{"formula": "paraelectric lithium niobate", "xc": "DFT-PBE", "energy relative to the R3c structure [meV/atom]": 28.96}